Calculated properties

formula; space group; system; theory; remark; result
one He atom on free-standing pristine monolayer 1H-WS2; -; -; RPBE-D3(0) on r²SCAN+rVV10 geometries; r2SCAN+rVV10 missed its lab check on the few such cases measured; "Ead at the equilibrium physisorption distance (negative means bound) -0.034 eV; intrapore well energy relative to the isolated guest 5.93 eV"
amorphous SiO2 with 4.1 OH per nm²; -; "reaction O-H* + CoCp2 → O-Co(C5H5)* + CpH (CoCp2 = bis(cyclopentadienyl)cobalt) at a full inhibitor layer of acetic acid (bound by AcOH + OH* → C2H3O2* + H2O; 3.4 per nm²), 1.45 nm² cell, gas at 10 Pa"; transition-state theory on r²SCAN+rVV10; "not checked against measurements; an unconfirmed saddle; one patch of a glass that a learned potential made; the slab has a lower form; with estimated vibrations"; "common logarithm of the net per-site reaction rate in s⁻¹ at 150 °C, competition from other reactions ignored -13.0; common logarithm of the net per-site reaction rate in s⁻¹ at 250 °C, competition from other reactions ignored -10.8; common logarithm of the net per-site reaction rate in s⁻¹ at 350 °C, competition from other reactions ignored -9.2"
NHN* → NH* + N* on Mo(110); -; -; optB88-vdW//rev-vdW-DF2; not checked against measurements; surface reaction energy ΔE, each adsorbate in its own cell -2.20 eV
monoclinic gallium sesquioxide; -; pair made of fluorine on the oxygen site and a missing oxygen atom (F_O–v_O), at the lowest point of the migration energy curve; HSE; "the pair may not be bound; a rival form or path lies close; not checked against measurements"; "relaxation volume ΔV_rel of the +3 charge state, Fermi energy at the valence band edge 7.8 Å^3; relaxation volume at charge +3, Fermi level at the bottom of the conduction band 30.0 Å^3"
EtCOOH adsorbed on bare Si(100), with buckled dimers (p(2×2)); -; associative (non-dissociative) adsorption at 0.85 nm⁻²; r²SCAN+rVV10; -; "shortest C-Si bond length between adsorbate and surface 2.03 angstrom; shortest O-Si bond length between adsorbate and surface 1.70 angstrom; largest C-O bond length change upon adsorption 0.237 angstrom"
gaseous SiCl2BrI; -; name: bromodichloroiodosilane; B2GP-PLYP-D3(BJ)//ωB97X-D3(BJ); not checked against measurements; "AEA 1.28 eV; VDE (anion) 2.72 eV"
dissociative electron capture by gaseous RuHF3 to give RuF3 + H⁻; -; -; B2GP-PLYP-D3(BJ)//ωB97X-D3(BJ); "not checked against measurements; a ground state's spin is unsure"; 0 K thermochemical threshold energy 1.72 eV
H interstitial in amorphous Ga-Zn-O (Ga:Zn = 5:1); -; charge: +1, geometry: hydroxyl, O–Ga: 1.84 Å, O–Zn: 2.08 Å, H to next O: 2.06 Å; r²SCAN; "a learned potential made the glass; this method's wavenumbers just missed their lab check"; "ω(O-H), harmonic stretch 3461 cm⁻¹; O–H bond length 0.981 angstrom; Bader charge of H 0.62 e"
fluorinated (001)-oriented m-HfO2 slab with 7.6 bridge-bonded F atoms per nm²; -; "C atom (in C3H9Si; bonded to 3 H and Si; C-Si 1.87 Å) of reacted SiMe3Cl (split into C3H9Si (on O) and Cl (on Hf)), adsorbate coverage of 0.95 per nm²"; r²SCAN ΔSCF on r²SCAN+rVV10 geometries; "its lab check passed, but had no case like this; one of several forms of this termination; the surface is metastable, as it has a lower form; other products may be lower"; C 1s core-electron binding energy (CEBE) from the adsorbate-free substrate's vacuum level on a scale anchored to one measured line 289.65 eV
aqueous equilibrium [Bi(H2O)8]³⁺ + C2H4O7P2⁴⁻ ⇌ [Bi(C2H5O7P2)(OH)(H2O)4]⁻ + 3 H2O; -; ligand, in any protonation state: 1-hydroxyethane-1,1-diphosphonate; r²SCAN-D4/SMD//B3LYP-D4 with no outer waters; "the same calculation in ωB97M-V/SMD missed its lab check; the method's mean absolute error on like measurements is 8.8 log units"; log K for binding at 25 °C 44.8
SiH3(NEt2) adsorbed on bare α-Al2O3(0001); -; associative (non-dissociative) adsorption at 0.73 nm⁻²; r²SCAN+rVV10; "partly dissociated, with a bond stretched by over 18%; at best metastable, as a reacted form is lower in r2SCAN+rVV10"; "surface deformation energy 1.75 eV; E_def(adsorbate) 3.91 eV; adsorbate-surface interaction energy E_int at the adsorbed geometry -8.06 eV; non-local dispersion part of the adsorption energy -0.49 eV"
breaking of the Si-C bond in a cluster model of SiC or SiCO, Si(OH)3-CH2SiH3, by H2O in the aqueous phase; -; 1 further explicit water, in pure water, direct path with no adduct; LC-ωPBE-D3(BJ)/SMD//B3LYP-D4; "this method missed its lab check; the change with temperature is unreliable"; "log10 of the reaction rate per bond in 1/s from the Eyring equation for pure water at 80 °C -18.1; log10 of the reaction rate per bond in 1/s from the Eyring equation for pure water at 160 °C -13.7"
adsorbed CH3C on the (10-15) surface of ruthenium; -; simulation cell of 1.35 nm² in the surface plane; optB88-vdW//rev-vdW-DF2; -; "adsorbate formation energy averaged over the layer, 10.3 nm⁻², with chemical potentials set by CH4(g) and H2(g) 1.50 eV; adsorbate formation energy averaged over the layer, 11.1 nm⁻², with chemical potentials set by CH4(g) and H2(g) 1.66 eV; adsorbate formation energy averaged over the layer, 11.8 nm⁻², with chemical potentials set by CH4(g) and H2(g) 1.84 eV"
amorphous indium-gallium oxide (3:1 In:Ga); -; "O atom (bonded to 3 In and 1 Ga; 3.70 Å from the defect) at an O vacancy (charge 0; the missing O was bonded to 4 In; nearest metals In at 1.8 Å, In at 2.2 Å, In at 2.3 Å, In at 2.4 Å and Ga at 3.6 Å)"; r²SCAN; "not checked against measurements; a learned potential made the glass; with the core hole its sign may differ"; "O 1s BE shift (initial state only) vs. mean O BE of the defect-free film 0.21 eV; O 1s binding energy shift in the initial-state approximation, relative to the same atom without the defect -0.08 eV"
CH3C(CH)NCHC adsorbed on Si-terminated CoSi2(111); -; -; optB88-vdW//rev-vdW-DF2; the same calculation in rev-vdW-DF2 missed its lab check; formation energy referenced to gas-phase CH4, NH3 and H2 5.74 eV
bare TiN(100) surface; -; "C atom (in C8H10O2Ru; bonded to 3 C and Ru; one of 2 alike) of the adsorbed product of the step Ru(dmbd)(CO)3 → Ru(dmbd)(CO)2* + CO* (dmbd = 2,3-dimethylbutadiene), adsorbate coverage of 0.86 per nm²"; PBEsol ΔSCF on r²SCAN+rVV10 geometries; "its lab check passed, but had no case like this; the product may have lower forms; a charge-transfer final state, so the main line may lie higher"; binding energy Eb of the carbon 1s level with respect to the Fermi energy after calibration to one experimental line 285.08 eV
fcc Ir(111) / 4 atomic planes of W2N (fcc metal with ordered N in half of its octahedral holes)(001) / fcc Ir(111) junction; -; bottom layer first, near-coincidence cell with 15, 5 and 15 surface unit cells, strain no more than 2.8%, twist angles between neighbouring crystals' close-packed directions θ1 = 4°, θ2 = 4°, parallel lead orientations (no twin); r²SCAN; "this method missed its lab check; an idealized interface; a layer is distorted or partly rebuilt"; W_adh (W2N/upper Ir) 4.62 J m⁻²
ZrIn3 intermetallic; I4/mmm, no. 139; structure optimized with r2SCAN; LAK; -; ⟨vF⟩ 7.86 ×10⁵ m/s
gas-phase dissociative ionization e⁻ + nBuSH → nPr + CH2SH⁺ + 2 e⁻; -; parent molecule: 1-butanethiol; CCSD(T)//ωB97X-D3(BJ); not checked against measurements; 0 K thermochemical threshold energy 11.03 eV
gaseous ZnMe2(thf); -; name: dimethyl(tetrahydrofuran)zinc; ωB97X-D3(BJ); -; vibrational zero-point energy 5.192 eV
short-circuited Pd/BaTiO3/Pd heterostructure (tetragonal P4mm film, all layers (001)-oriented); -; 17 cation planes thick, ending in BaO, fcc Pd strained to fit the film, abrupt single-domain model; PBEsol with a finer k-mesh on r²SCAN+rVV10 geometries; "the same calculation in r2SCAN+rVV10 missed its lab check; includes any change in the interface's bonding"; change in electron Schottky barrier height on polarization reversal (P away from minus toward the electrode) 0.26 eV
a-InGaZnO4 at a low density of 4.75 g/cm³; -; "Zn atom (bonded to 4 O; 3.17 Å from the defect) at an O vacancy (charge +2; the missing O was bonded to 1 In and 3 Zn; nearest metals In at 2.0 Å, Zn at 2.0 Å, Zn at 2.3 Å, Zn at 3.1 Å and Zn at 3.2 Å)"; r²SCAN; "such values missed their lab check; a learned potential made the glass"; "QCC C_Q for Zn-67 35.1 MHz; quadrupolar asymmetry 0.26"
one Ru atom adsorbed on the W(110) slab with an applied equibiaxial tensile strain of 1.5%; -; -; RPBE; the same calculation in r2SCAN+rVV10 missed its lab check on metal adatoms; E_ads (vs. isolated atom, negative = bound) -6.260 eV
amorphous In-Ga-Zn oxide (In:Ga:Zn = 1:3:2); -; "O atom (of a hydroxyl; neighbours Ga at 1.91 Å (which has 4 O), Zn at 2.02 Å (4 O), In at 2.53 Å (5 O); H at 0.975 Å; 0.98 Å from the defect) at interstitial H (charge +1; as a hydroxyl; nearest metals Ga at 2.4 Å, Zn at 2.5 Å, Ga at 2.9 Å, In at 3.0 Å and In at 3.0 Å)"; LAK on r²SCAN geometries; "such values missed their lab check; a learned potential made the glass; the sign means little, as η is near 1"; "¹⁷O C_Q -6.12 MHz; quadrupolar asymmetry 0.96"
freestanding anatase (I41/amd) TiO2 (001) slab with 6 cation layers; -; bare slab subjected to a biaxial strain of +2%; r²SCAN+rVV10; not checked against measurements; "average cation Bader charge in cation layer 1 from the surface (averaged over both surfaces) 2.26 e; average cation Bader charge in cation layer 2 from the surface (averaged over both surfaces) 2.36 e; average cation Bader charge in cation layer 3 from the surface (averaged over both surfaces) 2.36 e"
clean AlAs(110) surface; -; "reaction AsH2C(CH3)3(g) → AsHC(CH3)3* + H* (dissociative adsorption; AsHC(CH3)3 goes to the Al atom and H to the As atom) at two bonded surface atoms (bare Al and bare As), 1.36 nm² slab cell"; transition-state theory on r²SCAN+rVV10; this method missed its lab check on barriers; "log10 of the rate constant in s⁻¹ from the adsorbed state at 400 °C 4.4; log10 of the rate constant in s⁻¹ from the adsorbed state at 550 °C 6.0; log10 of the rate constant in s⁻¹ from the adsorbed state at 700 °C 7.1"
bare β-Mo2N(001); -; -; r²SCAN on r²SCAN+rVV10 geometries; -; vacuum work function 3.67 eV
gas-phase dissociative ionization e⁻ + ZnMe(NHMe) → ZnMe⁺ + NHMe + 2 e⁻; -; -; ωB97M-V//ωB97X-D3(BJ); not checked against measurements; 0 K thermochemical threshold energy 10.50 eV
one Ni atom on free-standing monolayer 1H-MoSe2 with a vacancy of one Mo and three of its Se neighbours (cut from the upper face); -; where it lands from below; r²SCAN+rVV10; this method missed its lab check; z coordinate relative to the sheet's mid-plane -0.43 angstrom
Ru in place of one Si atom in the top plane of the Ru/Si-terminated CsCl-type RuSi(110) surface; -; -; BEEF-vdW on rescaled rev-vdW-DF2 geometries; the same calculation in rev-vdW-DF2 missed its lab check on pure metals; "reaction energy ΔE for host + Ru(s) → Ru-substituted host + Si(s) 2.28 eV; E_seg (vs. equivalent site 4.2 Å deep, negative when this site is preferred) -0.55 eV"
CH3C(C)CH* → CH3CCH* + C* on Al/Ni-terminated NiAl(110); -; -; RPBE//rev-vdW-DF2; not checked against measurements; surface reaction energy ΔE, each adsorbate in its own cell 0.11 eV
gas-phase dissociative ionization e⁻ + TaMeCl3 → TaCl3 + CH3⁺ + 2 e⁻; -; -; CCSD(T)//ωB97X-D3(BJ); "not checked against measurements; a ground state's spin is unsure"; 0 K thermochemical threshold energy 12.56 eV